Simulation summary

With DFT (PBEsol), we obtain for a (0 1 0) slab of CdZn₃Te₄ (Cm) (film thickness 10.9 Å) an electron affinity (EA) of 3.6 eV. Calculations on a neutral interstitial oxygen atom (Oᵢ) in BaHSI (P6₃mc) (32 atoms per supercell, pure elements as reference) with DFT (PBEsol) yield a formation enthalpy of -1.2 eV. With DFT (PBEsol), we obtain for titanium on the scandium site (Ti_Sc) (site 3 of 3) in MgSc₅Zn₄ (P4/mmm) (1/20 substitution) a density of states N(E) averaged over approximately EF ± 0.4 eV of 0.900 states/eV per atom, a spin polarisation in the vicinity of the Fermi level of 0.56 % and a maximum spin magnetic moment on a single atom of 0.777 μB. With PET-OMat-S (machine-learned potential), we obtain for a (1 0 0) slab of BaSr₂Zn₄ (Immm) (film thickness 4.4 Å) an E_surf of 0.4 J/m^2. Calculations on La26As13Te11Br2 (P1) (close pair) with r2SCAN meta-GGA yield a density of states N(E) averaged over approximately EF ± 0.4 eV of 0.500 states/eV per atom and a pair binding energy (negative = bound) of 0.043 eV. Calculations on a neutral vacancy on the manganese sublattice (V_Mn) (site 1 of 2) in NbMn₂ (P6₃/mmc) (36-atom host supercell, Nb-rich regime) with SCAN (remark: doubtful: it includes the strain energy of another functional's geometry) yield a formation enthalpy of 2.4 eV. Calculations on Ba₃AsPS₈ (P3m1) with SG4 yield a median photon energy of the optical transitions of 5.899 eV. With r²SCAN+SOC, we obtain for a (1 0 0) slab of MgLaSn (P4/nmm) (film thickness 13.8 Å) a work function Φ of 3.4 eV. Calculations on a (0 1 0) slab of NpPt (Cmcm) (film thickness 5.1 Å) with r2SCAN meta-GGA yield a theoretical band-gap energy of 0.0 eV. Calculations on a (11-20) slab of CaYPd₄Al₂ (P-6m2) (film thickness 4.3 Å) with r²SCAN+D3(BJ) (remark: doubtful) yield a density of states N(E) averaged over approximately EF ± 0.2 eV of 0.534 states/eV per atom. With r²SCAN+D3(BJ), we obtain for palladium on the niobium site (Pd_Nb) in 2H-NbS₂ (P6₃/mmc) (1/8 substitution) a cell parameter a of 3.318 Å, a c-axis lattice parameter of 12.01 Å, a mean dopant–neighbour distance over the 6 closest atoms of 2.516 Å and a relative change in mean atomic volume of -0.064 %. Calculations on cadmium on the aluminum site (Cd_Al) (12-fold site) in YRhAl₅ (P4/mmm) (5% Cd-doped) with DFT (PBEsol) yield a density of states N(E) averaged over approximately EF ± 0.4 eV of 0.271 states/eV per atom.